DFT results

the bcc W Σ3(110) twist GB with Si solute (W-site substitution, solute areal density 1.17 nm⁻²) was studied in LAK + Landauer transport (remark: the same calculation in r2SCAN missed its lab check on pure metals' clean boundaries; the functionals differ widely on the added resistance; may not be converged), where its impurity-induced excess boundary resistance (resistance × area) equals -0.050 fΩ m², its specific resistance equals 2.02 fΩ m², its average electron reflection coefficient equals 58.5 % and its Landauer conductance per unit cross-sectional area equals 0.2896 ×10¹⁵ S/m².
Ni at the (11-24)[1-100] symmetric tilt grain boundary in hcp Ru (Ru-site substitution, solute areal density 1.55 nm⁻²) was studied in r²SCAN + Landauer transport (remark: this method missed its lab check on pure metals' clean boundaries; may not be converged), where its impurity-induced excess boundary resistance (resistance × area) equals -0.003 fΩ m², its specific resistance equals 0.740 fΩ m², its average electron reflection coefficient equals 56.6 % and its Landauer conductance per unit cross-sectional area equals 0.7653 ×10¹⁵ S/m².
Within PBEsol + Landauer transport, Ti substituting for Al at the Σ3 (111)[1-10] symmetric tilt grain boundary in CsCl-type RuAl (6.49 solute atoms per nm²) (remark: the same calculation in r2SCAN missed its lab check on pure metals' clean boundaries; the solute hardly binds there; the solute's site lies off the boundary plane; may not be converged) is found to have an impurity-induced excess boundary resistance (resistance × area) of -0.15 fΩ m², a specific resistance of 1.35 fΩ m², an average electron reflection coefficient of 65.1 % and a Landauer conductance per unit cross-sectional area of 0.4822 ×10¹⁵ S/m².
Ru at the Σ = 9 (114)[1-10] symmetric tilt grain boundary in fcc Cu (Cu-site substitution, solute areal density 0.92 nm⁻²) was studied in r²SCAN + Landauer transport (remark: this method missed its lab check on pure metals' clean boundaries; a lower structure may exist; may not be converged), where its impurity-induced excess boundary resistance (resistance × area) equals 0.13 fΩ m², its specific resistance equals 0.248 fΩ m², its average electron reflection coefficient equals 21.9 % and its Landauer conductance per unit cross-sectional area equals 0.8844 ×10¹⁵ S/m².
Co at the Σ3 (111)[1-10] symmetric tilt grain boundary (coherent twin) in fcc Rh (substituting for Rh, 3.2 solute atoms per nm²) was studied in PBEsol + Landauer transport (remark: the same calculation in r2SCAN missed its lab check on pure metals' clean boundaries; what a magnetic solute adds depends strongly on the functional; may not be converged), where its impurity-induced excess boundary resistance (resistance × area) equals 0.0861 fΩ m², its specific resistance equals 0.164 fΩ m², its average electron reflection coefficient equals 26.5 % and its Landauer conductance per unit cross-sectional area equals 1.616 ×10¹⁵ S/m².
fluorine at a coherent Σ3 (111)[1-10] twin boundary in face-centered cubic iridium (Ir-site substitution, solute areal density 3.12 nm⁻²) was studied in PBEsol + Landauer transport (remark: the same calculation in r2SCAN missed its lab check on pure metals' clean boundaries; may not be converged), where its impurity-induced excess boundary resistance (resistance × area) equals 0.283 fΩ m², its specific resistance equals 0.380 fΩ m², its average electron reflection coefficient equals 42.1 % and its Landauer conductance per unit cross-sectional area equals 1.107 ×10¹⁵ S/m².